Calculated properties

the aqueous [Pb(SO₄)₂(H₂O)₄]²⁻ ion (octahedral, singlet, ligand bound by 2 sulfuryl O; ligand, in any protonation state: sulfate) was studied in B3LYP-D4/C-PCM with 12 explicit outer waters, where its mean Pb–ligand bond length via the sulfuryl O donors equals 2.506 Å, its mean lead–oxygen distance for inner-sphere water ligands equals 2.716 Å, its number of hydrogen bonds accepted from the solute by outer-shell water molecules equals 4 and its no. of H-bonds accepted from outer H₂O equals 12.
Within HISS, a vanadium dopant on a Si site paired with a vacancy on the C sublattice in 4H-SiC (on the hexagonal C and hexagonal Si sites, magnetic moment 1 μB in the +2 charge state and 2 μB in the +1 state, metastable configuration at charge +2) is found to have a mass-weighted structural difference ΔQ = (Σ m_i ΔR_i²)^½ between charge states +2 and +1 of 0.90 amu^½ Å and a max. atomic displacement, +2/+1 of 0.09 Å.
Within harmonic transition-state theory on r2SCAN+rVV10//rev-vdW-DF2, the surface reaction Ni(CH₂CHCH₂)₂(a) → Ni(CH₂CHCH₂)(a) + CH₂CHCH₂(a) on Si-terminated NiSi₂(111) with H preadsorbed at 7.8 atoms nm⁻² (slab area 1.15 × 10⁻¹⁴ cm² per cell) (remark: the same calculation in rev-vdW-DF2 missed its lab check on clean surfaces' barriers; may be too fast, as any rise to the separated fragments isn't counted) is found to have a log₁₀ of the reaction probability per gas-surface collision at 300 °C, without blocking by the layer of 0.0.
Within rev-vdW-DF2//r2SCAN+rVV10, the etch step H2O2(g) → H2O (near the surface, with no covalent bond to it) + O (on the site's neighbour Si and a further Si), with the surface's Si-Si and P-Si parted (the first reaction of H2O2 near the Si-Si back bond of (*Si)2(*SiH)SiH; doped with P; P in place of a subsurface Si, two bonds from the site) on Si(100)-(2×1), with one H on each dimer atom (1.18 nm² cell) (remark: r2SCAN+rVV10 missed its lab check on barriers; a state is metallic, and so sensitive to the k-mesh; another bond may react more easily; for very heavy doping, and the dopant's effect is uncertain by about 0.1 eV) is found to have a barrier height ΔE‡ above the adsorbed pre-reaction complex of 0.14 eV, an E_TS (relative to separated reactants) of -0.16 eV, a reverse activation barrier of 3.61 eV and a largest energy rise from any state to a later one on the reaction profile (overall barrier) of 0.14 eV.
The (C_O–P_Si) defect complex in α-quartz SiO₂ (P3₂21, #154) (net spin moment: 1 μB for charge 0, 0 μB for charge -1) was studied in r²SCAN (remark: this method missed its lab check), where its (1-/0) CTL above the VBM equals 4.20 eV and its (1-/0) CTL below the CBM equals 2.41 eV.
Within r²SCAN, one extra Sc atom in amorphous SiC:H containing 42% H (lowest-energy site per supercell, averaged over supercells) (remark: not checked against measurements; the glass is a bond-switching model; charge or spin leaves the guest in some cells; a charge between them is left out, as it didn't stay on the guest; inside a band) is found to have a (1+/3+) CTL above the VBM of -0.38 eV.
Within r2SCAN+rVV10, Ru(C2H5C5H4)2 on clean ruthenium (0001) (coverage 0.99 per nm², reacted: its Ru on 3 Ru, 4 of its C on 1 Ru, 1 of its H on 1 Ru, rearranged, and in the adsorbate 4 Ru-C and 1 C-H bonds opened and 1 Ru-H bond formed) (remark: this method missed its lab check; other products may be lower) is found to have a reactive adsorption energy E_ads vs. gas-phase adsorbate (more negative = stronger binding) of -3.90 eV.
The (V_O–V_Zr) defect complex in ZrSiO₄ (I4₁/amd, #141) (charge 0, atom: O with 1 O at 1.49 Å, 1 Si at 1.71 Å and 1 Zr at 2.41 Å, 2.2 Å from the defect) was studied in HSE06 ΔSCF on r2SCAN geometries (remark: such values missed their lab check), where its O 1s BE shift vs. pristine crystal equals 2.46 eV.
diffusive transport of molybdenum along the Σ3[11̄0](111) symmetric tilt GB in rhodium (fcc) was studied in GGA-PBEsol (remark: the same calculation in r2SCAN missed its lab check), where its segregation energy from the energetically most favorable site in bulk rhodium (negative if exothermic) equals -0.06 eV.
Within r2SCAN+rVV10, the reaction Si-H + H2 → Si-H + H2 of one molecule with one Si-H bond in hydrogenated a-SiCN containing 21 atom % H (Si₄₆N₃₂C₂₆H₂₈ supercell) (one site selected as typical, initial bond length 1.46 Å, attacked Si linked to 1 H and 3 N, leaving-group H to 1 Si) (remark: barely checked against measurements; the glass is a bond-switching model; other bonds change too; this glass's gap and easiest reactions may be those of defects; probably about 0.2 eV too low, to judge by coupled cluster on molecules) is found to have an E_TS (vs. free gas + empty glass) of 2.44 eV and an activation barrier ΔE‡ referenced to the molecule's most stable precursor state at the bond of 2.33 eV.
solid Os(C5H4Br)(C5H5) (C5H4Br has SMILES Brc1ccc[cH-]1) (molecular crystal, space group P21/m, 2 formula units per primitive cell, hypothetical packing copied from the Ru analogue) was studied in rev-vdW-DF2 (remark: this method missed its lab check on differences between like compounds; this functional's sublimation energies depend on the pseudopotentials), where its sublimation energy at 0 K without ZPE equals 102.0 kJ mol⁻¹, its enthalpy change on sublimation at 298 K equals 96.5 kJ mol⁻¹, its cohesive energy of the crystal relative to unrelaxed molecules equals 102.9 kJ mol⁻¹ and its energy change upon gas-phase geometry optimization of a molecule extracted from the crystal equals -0.9 kJ mol⁻¹.
A surface W atom (bonded to H and 10 W, and to I of the adsorbate; 0.1 Å above the adsorbate-free surface's top heavy atom) beside reacted HI (split into I (on W) and H (on W)) on W(110) (clean surface) (0.88 nm⁻² coverage) was studied in PBEsol ΔSCF on r2SCAN+rVV10 geometries (remark: its lab check passed, but had no case like this; other products may be lower), where its W 4f7/2 core-level binding energy (CLBE, Fermi-level reference, aligned to one measured peak) equals 31.36 eV and its W 4f7/2 BE shift from the substrate signal equals -0.04 eV.